Rb2SI4 (space group I4/mmm) by HSE06 → E_f -0.89 eV per atom
NaAuH2S2 (space group Pm) by PBEsol → E_f -0.33 eV per atom
MgZrIrIn (space group F-43m) by HSE06 → computed minimum direct band gap 1.873 eV, directional harmonic mean hole mass ⟨1/m_h*⟩⁻¹ 0.522 mₑ
Ag5In2 (space group P-1), lattice parameters set to Ag5Al2 values by PBEsol → DOS within ~0.2 eV of E_F 0.240 states/eV per atom